Simulation summary

HSE06 predicts that Co₈Li₃ZnGe₄ in I4/mmm, No. 139 has an enthalpy of formation of 0.21 eV per atom.
PBEsol gives In₆AlN₅Sb₂ in R3m, No. 160 an enthalpy of formation of -0.01 eV per atom.
HSE06 gives Sr₂CoAuIn₄ in Amm2, No. 38 an enthalpy of formation of -0.28 eV per atom.
MACE-MPA-0 (machine-learned potential) predicts that HfSbO₄ in C2/m, No. 12 (remark: doubtful: it includes the strain energy of another functional's geometry) has an enthalpy of formation of -2.25 eV per atom.
MACE-MPA-0 (machine-learned potential) gives HoFe₃Cu₂ in P6/mmm, No. 191 an enthalpy of formation of -0.02 eV per atom.
r2SCAN predicts that TaRhNiZn in I4̄m2, No. 119 has an enthalpy of formation of -0.43 eV per atom.
r2SCAN predicts that PtPd2Cu6 in C2/m has an enthalpy of formation of -0.12 eV per atom.
MACE-MPA-0 (machine-learned potential) gives Sr4PdAu3 in Pmm2 an enthalpy of formation of -0.75 eV per atom.
PBEsol gives Pd₉SnPb₂ in P3̄m1, No. 164 an enthalpy of formation of -0.38 eV per atom.
LDA gives LaHI₂ in P6₃/mmc, No. 194 (remark: doubtful: it includes the strain energy of another functional's geometry) an enthalpy of formation of -1.63 eV per atom.
TM gives Mn₂CuGa in P4/mmm, No. 123 an enthalpy of formation of -0.08 eV per atom.
PBEsol gives CaCr₂In₄ in I4/mmm, No. 139 (remark: not the ground state) an enthalpy of formation of 0.12 eV per atom.